Computed values

| formula | symmetry | system | method | result | lab value |
|---|---|---|---|---|---|
| Al3 Cu1 Ru2 | P-3m1, #164 | - | r²SCAN | shear modulus of elasticity 79 GPa; E 208 GPa | - |
| As2 B1 Ba1 K1 O8 | Cc, #9 | - | r²SCAN | bulk modulus B 56 GPa | - |
| Rb2Se2O5 (rubidium pyroselenite) | P1, #1 | - | the Bethe-Salpeter equation (on r2SCAN's bands) | lowest singlet exciton binding energy from the Bethe–Salpeter equation 1.977 eV; energy of the lowest singlet exciton relative to the lowest triplet 739.2 meV; oscillator strength f of the lowest-energy bright exciton, maximized over light polarization 2.7 per nm³; total oscillator strength of the first bright excitonic transition 0.89 per nm³; splitting between the lowest singlet and the first non-dark singlet 0.000 meV; first bright exciton energy above S_1 0.000 meV | - |
| Hf1 Mg1 N2 | I4_1/amd, #141 | - | r²SCAN | r2SCAN gain in phonon thermal conductivity at room temperature with all elements monoisotopic 1.7 % | - |
| AgGeSiP3 | Cc | - | r2SCAN+rVV10 | magnetic moment 0.00 μ_B/atom | - |
| Al1 In2 N3 | Cmc2_1, #36 | - | HSE06 | magnetic moment 0.00 μ_B/atom | - |
| CrB-type titanium monoboride | - | - | r²SCAN | D_calc 4.60 g cm⁻³; signed distance to the hull of all other phases (positive above) -14 meV/atom; cohesive energy 6.31 eV/atom; DOS(E_F) 0.46 per eV per atom | TiB (Pnma): density 4.5 g/cm³, cohesive energy 279 kcal/mol (298 K) |
| B2 Co1 Nb1 | Pnma, #62 | - | r²SCAN | enthalpy of formation -0.60 eV/atom | - |
| Ag2WO4 | Pnnm | - | r2SCAN with the gap of HSE06, with independent particles | highest principal refractive index n_max (λ → ∞) 2.24; oscillator energy in the single-oscillator model of refractive index dispersion 7.1 eV | - |
| In2 Mg3 Se6 | R-3m, #166 | temperature: 900, bands: hse06, carriers: electrons, doping: 19 | AMSET without the carriers' screening of phonons (r2SCAN's bands fitted to HSE06's, with spin-orbit coupling) | AMSET-predicted Seebeck coefficient α at 900 K for 10¹⁹ cm⁻³ electron doping -219 μV/K; AMSET power factor at 900 K and optimal electron doping 2.5 μW/(cm K²); n-type PF_max at 900 K (AMSET, best axis) 3.6 μW/(cm K²); n-type power factor anisotropy at 900 K (AMSET, best-axis peak over worst-axis value at the same doping) 11.8; peak dimensionless figure of merit for electron carriers at 900 K with an assumed phonon thermal conductivity κ_ph 0.19 | - |
| In2 Pu1 Sb1 | P4/mmm, #123 | - | r²SCAN | magnetic moment 0.00 μ_B/atom | - |
| Ca1 P1 Sn1 | P4/nmm, #129 | - | r2SCAN+rVV10 | V/N 25.4 Å³/atom | - |